Calculated properties

Formula	Case	Method	Remark	Energy relative to the preferred form with site symmetry mm2 [eV]	Mean nearest-neighbor distance of Re [Å]	Displacement of Re from the lattice site [Å]	Magnetic moment per dopant [μB]
MoTe<sub>2</sub> (2H polytype, P63/mmc) containing 4.1×10²⁰ Re atoms per cm³ on 3.12% of its Mo lattice sites	bulk layered crystal, periodic array of neutral dopants, at the undoped r2SCAN+rVV10 lattice, a competing form, site symmetry -6m2	r²SCAN+rVV10	not checked against measurements	0.08	2.692	0.00	0.67